Computed values

Within r2SCAN+rVV10, monoclinic Cu2HgSeSnTe3 (Cm, #8) is found to have an averaged Cu self-IFC of 65 N/m, an averaged Hg self-IFC of 63 N/m, an averaged Sn self-IFC of 146 N/m, an averaged Te self-IFC of 118 N/m and an averaged Se self-IFC of 115 N/m.
cubic scandium oxide was studied in r2SCAN, where its averaged Sc self-IFC equals 262 N/m and its averaged O self-IFC equals 196 N/m.
tetragonal Al2SrTe4 (P4/nbm, #125) was studied in r2SCAN+rVV10, where its averaged Sr self-IFC equals 43 N/m, its averaged Al self-IFC equals 135 N/m and its averaged Te self-IFC equals 100 N/m.
Within r2SCAN+rVV10, GeSiS3 (P21/c) is found to have an averaged Ge self-IFC of 94 N/m, an averaged Si self-IFC of 304 N/m and an averaged S self-IFC of 158 N/m.
Within r2SCAN, tetragonal silver selenate (Ag2SeO4) (I-42m, #121) is found to have an averaged Ag self-IFC of 59 N/m, an averaged Se self-IFC of 859 N/m and an averaged O self-IFC of 232 N/m.
Within r2SCAN+rVV10, orthorhombic BeCrCsSe3 (Cmcm, #63) is found to have an averaged Cs self-IFC of 35 N/m, an averaged Be self-IFC of 104 N/m, an averaged Cr self-IFC of 149 N/m and an averaged Se self-IFC of 117 N/m.
Within r2SCAN, NiCr2S4 (C2/m) is found to have an averaged Ni self-IFC of 90 N/m, an averaged Cr self-IFC of 183 N/m and an averaged S self-IFC of 152 N/m.
Within r2SCAN+U, orthorhombic CoMgO4Sn (Imma, #74) is found to have an averaged Mg self-IFC of 173 N/m, an averaged Co self-IFC of 187 N/m, an averaged Sn self-IFC of 443 N/m and an averaged O self-IFC of 206 N/m.
Within r2SCAN+U, monoclinic NiO7P2 (P21, #4) is found to have an averaged Ni self-IFC of 525 N/m, an averaged P self-IFC of 898 N/m and an averaged O self-IFC of 367 N/m.
beta-potassium borohydride was studied in r2SCAN, where its averaged K self-IFC equals 32 N/m, its averaged B self-IFC equals 488 N/m and its averaged H self-IFC equals 138 N/m.
RbTbZnTe3 (Cmcm) was studied in r2SCAN+rVV10, where its averaged Rb self-IFC equals 25 N/m, its averaged Tb self-IFC equals 98 N/m, its averaged Zn self-IFC equals 73 N/m and its averaged Te self-IFC equals 86 N/m.
Within r2SCAN, LaCuHf2N4 (Cmcm) is found to have an averaged La self-IFC of 189 N/m, an averaged Cu self-IFC of 171 N/m, an averaged Hf self-IFC of 245 N/m and an averaged N self-IFC of 197 N/m.
Within r2SCAN, cubic Ba2HfO6Sn (Fm-3m, #225) is found to have an averaged Ba self-IFC of 106 N/m, an averaged Hf self-IFC of 372 N/m, an averaged Sn self-IFC of 416 N/m and an averaged O self-IFC of 174 N/m.
triclinic O4PbRb4 (P-1, #2) was studied in r2SCAN, where its averaged Rb self-IFC equals 41 N/m, its averaged Pb self-IFC equals 351 N/m and its averaged O self-IFC equals 108 N/m.
Within r2SCAN, hexagonal AlGd3S7V (P63, #173) is found to have an averaged Gd self-IFC of 117 N/m, an averaged Al self-IFC of 219 N/m, an averaged V self-IFC of 150 N/m and an averaged S self-IFC of 127 N/m.
Within r2SCAN, triclinic Ga2S3SeZn (P1, #1) is found to have an averaged Zn self-IFC of 104 N/m, an averaged Ga self-IFC of 179 N/m, an averaged Se self-IFC of 147 N/m and an averaged S self-IFC of 152 N/m.
orthorhombic LaO3Tm (Pnma, #62) was studied in r2SCAN, where its averaged La self-IFC equals 183 N/m, its averaged Tm self-IFC equals 268 N/m and its averaged O self-IFC equals 146 N/m.
Within r2SCAN, orthorhombic BCCa3Cl2N (Pnma, #62) is found to have an averaged Ca self-IFC of 104 N/m, an averaged B self-IFC of 487 N/m, an averaged C self-IFC of 290 N/m, an averaged N self-IFC of 330 N/m and an averaged Cl self-IFC of 58 N/m.
Within r2SCAN, Ba2Cu2AlF12 (P-1) is found to have an averaged Ba self-IFC of 77 N/m, an averaged Cu self-IFC of 316 N/m, an averaged Al self-IFC of 361 N/m and an averaged F self-IFC of 117 N/m.
rhombohedral Ag2B2MnO6 (R-3, #148) was studied in r2SCAN+U, where its averaged Ag self-IFC equals 64 N/m, its averaged Mn self-IFC equals 440 N/m, its averaged B self-IFC equals 560 N/m and its averaged O self-IFC equals 314 N/m.
Within r2SCAN, orthorhombic cobalt digermanide (CoGe2) (Cmce, #64) is found to have an averaged Co self-IFC of 159 N/m and an averaged Ge self-IFC of 135 N/m.
Within r2SCAN+U, triclinic CoO14S2Tb2Te2 (P-1, #2) is found to have an averaged Tb self-IFC of 212 N/m, an averaged Co self-IFC of 191 N/m, an averaged Te self-IFC of 491 N/m, an averaged S self-IFC of 1232 N/m and an averaged O self-IFC of 303 N/m.
monoclinic Ca5N2Se2 (C2/m, #12) was studied in r2SCAN, where its averaged Ca self-IFC equals 100 N/m, its averaged N self-IFC equals 104 N/m and its averaged Se self-IFC equals 94 N/m.
orthorhombic Ag2S2SeSn (Cmc21, #36) was studied in r2SCAN+rVV10, where its averaged Ag self-IFC equals 48 N/m, its averaged Sn self-IFC equals 200 N/m, its averaged Se self-IFC equals 107 N/m and its averaged S self-IFC equals 129 N/m.